formula; case; theory; remark; Fermi contact hyperfine coupling a_iso of ¹⁷O [MHz]; b(¹⁷O) in A∥ = a + 2b [MHz]; ¹⁷O quadrupole coupling constant [MHz]; N↑ − N↓ in the atom's Voronoi cell [electrons]
monoclinic hafnium(IV) oxide; interstitial Ru, charge -1, spin 1/2, about C1 symmetry, nucleus: O with 1 Ru at 2.11 Å and 4 Hf at 2.13 to 2.35 Å, 2.11 Å from the atom with the most spin; PBEsol on HSE06 geometries; this charge is never the stable one; -9.71; -1.05; -2.66; 0.005